Simulation summary

1. SiSSe in Cmmm, under 8 GPa: rVV10 calculated direct band gap 1.246 eV
2. Zn2Mg3S3Se2 in R3m, in the unit cell of Cd3Zn2S3Se2: HSE calculated direct band gap 2.822 eV
3. InGaS2 in R3m: GGA-PBEsol calculated direct band gap 1.258 eV
4. In2S2Se in Immm, in the unit cell of Sc2S2Se: mTASK calculated direct band gap 1.575 eV
5. InAcF6 in R-3m, under 8 GPa: r²SCAN0 calculated direct band gap 8.961 eV
6. Hg2SnMgS4 in Cm: r²SCAN calculated direct band gap 0.756 eV
7. CdSr2O3 in I4/mmm, under 4 GPa: LDA (VWN) calculated direct band gap 1.881 eV
8. HfZrO4 in Cmmm: GGA-PBEsol calculated direct band gap 3.614 eV
9. SnPbSSe in R3m, (0001)-plane biaxial strain: -3%, cell clamped out of plane: B3PW91 calculated direct band gap 0.453 eV
10. Li3SbSe2Te2 in Cmm2: HISS calculated direct band gap 2.352 eV, GH 4.41 GPa, polycrystalline Young's modulus (Hill) 11.00 GPa, Poisson's ratio (Hill) 0.246, longitudinal sound velocity vl (polycrystalline) 2.014 km/s, S-wave velocity of the polycrystalline material 1.168 km/s
11. AlBP2 in P3m1: TPSS calculated direct band gap 1.489 eV
12. Sc2O3 in C2/m: LDA calculated direct band gap 3.848 eV [measured: Sc2O3 (Ia-3): band gap = 5.7 eV]